Crystal	Case	Theory	Remark	log10(r_net / s⁻¹) per site at 150 °C, competing reactions neglected	log10(r_net / s⁻¹) per site at 250 °C, competing reactions neglected	log10(r_net / s⁻¹) per site at 350 °C, competing reactions neglected	log10(r_net / s⁻¹) per site at 450 °C, competing reactions neglected
a-SiO2 (4.1 OH/nm²)	reaction MeSH → SMe* + H* (by S-H scission, opening one of the surface's Si-O bonds; MeSH = methanethiol), 1.45 nm² cell, gas at 10 Pa	transition-state theory on r2SCAN+rVV10	this method missed its lab check on sticking probabilities; a lower path may exist; one patch of a glass that a learned potential made; the product can fall back, so it assumes a further step that takes 1 s; the slab has a lower form; with estimated vibrations	-14.2	-14.0	-13.8	-13.7